Computed values

r²SCAN predicts that the neutral V_Pt defect (4-fold site) in La₂Pt₃NiSi₄ [P4̄m2] (30-atom cell, chemical potentials of the pure elements) has a formation enthalpy of 2.69 eV. HSE gives a neutral In vacancy in CeCu2In [Fm-3m] (32-atom cell, from the pure elements) (remark: doubtful: it includes the strain energy of another functional's geometry) a formation enthalpy of 4.34 eV. SevenNet-l3i5+D3(BJ) (machine-learned potential) predicts that a neutral Te vacancy (6-fold site) in Bi2Sb2S3Te3 [C2/m] (30-atom cell, from the pure elements) has a formation enthalpy of 1.18 eV. r²SCAN predicts that the neutral V_Sn defect in Ag₂SnBiTe₄ [P2/m] (32-atom cell, chemical potentials of the pure elements) has a formation enthalpy of 1.30 eV. LDA gives the neutral C_B defect in RbBC₄N₄ [I4₁/a] (40-atom cell, chemical potentials of the pure elements) (remark: doubtful: it includes the strain energy of another functional's geometry) a formation enthalpy of 4.95 eV. r²SCAN gives a neutral Ti vacancy in CaIn2TiO6 [R3] (40-atom cell, from the pure elements) a formation enthalpy of 16.28 eV. r²SCAN predicts that the neutral In_Ga defect (6-fold site) in Sc₃In₃Ga₂N₈ [Cm] (48-atom cell, chemical potentials of the pure elements) has a formation enthalpy of 0.32 eV. LDA predicts that a neutral Zn vacancy (site 3 of 7) in Zn7S4Te3 [R3m] (42-atom cell, from the pure elements) (remark: doubtful: it includes the strain energy of another functional's geometry) has a formation enthalpy of 3.50 eV. GGA-PBEsol predicts that the neutral V_N defect (site 2 of 3) in Hf₆Ta₂C₅N₃ [Pm] (32-atom cell, chemical potentials of the pure elements) has a formation enthalpy of 2.25 eV. GGA-PBEsol predicts that a neutral Sc vacancy in CaScSb [P4/nmm] (24-atom cell, from the pure elements) has a formation enthalpy of 1.25 eV. HSE gives the neutral As_In defect (next to 2 As and 2 Sb) in ordered InAs₀.₂Sb₀.₈ [Cm] (30-atom cell, chemical potentials of the pure elements) (remark: doubtful: it includes the strain energy of another functional's geometry) a formation enthalpy of 1.65 eV. BEEF-vdW predicts that the neutral V_Sc defect in ScAgSe₂ [P4̄2₁m] (32-atom cell, chemical potentials of the pure elements) has a formation enthalpy of 5.35 eV.